Computed values

Crystal	Space group	System	Theory	Result
Ca4N3	Fd-3m	-	r2SCAN meta-GGA	largest local moment 0.39 μ_B; saturation magnetisation μ_0M_s 0.09 T; magnitude of the spin polarization at the Fermi level 100 %; ferromagnetic stabilization energy relative to the lowest competing magnetic order 21 meV per magnetic atom
Cs2CuAuI6	I4/mmm	-	r2SCAN meta-GGA	calculated density 5.17 g/cc; formation energy with respect to competing phases -9 meV/atom; atomisation energy per atom 2.46 eV/atom
Al1 B2 Mo4 V1	I4/mcm	-	r2SCAN meta-GGA	net magnetization 0.0 μB/atom
Co1 F8 Sn1	P-1	element: Li	r2SCAN+U	mean binding energy of lithium in the interstices 6.95 eV/atom; average lithium insertion voltage 6.95 V; volumetric swelling on lithium uptake 25.7 %; moles of Li atoms taken up per mole of host formula units 1; ΔE vs. competing phases (Li-filled host) 18 meV/atom